Computed values

WTa2K2O9 (P4mm) by r2SCAN => volume per atom 13 Å^3/atom
Sr2InRuO6 (P21/c) by HSE06 => calculated smallest valence-to-conduction band separation at the same k-point 2.66 eV
Pb2Cs2Si2O7 (P-3m1) by r2SCAN => net magnetic moment μ 0.0 μ_B/atom
BeGeF4 (R3) by HSE06+D3 => volume per atom 14 Å^3/atom